formula	case	functional	remark	energy penalty for interstitial occupancy by H relative to its most stable state there [eV]
H diffusion along the coincidence interface of Ru(0001) with Ti(0001)	16:13 surface cells in registry, relative rotation 13.9°, titanium strained by 2.2% and 2.2%	r2SCAN meta-GGA	this method missed its lab check; an idealized interface; the defect probably lies lower away from the interface	0.00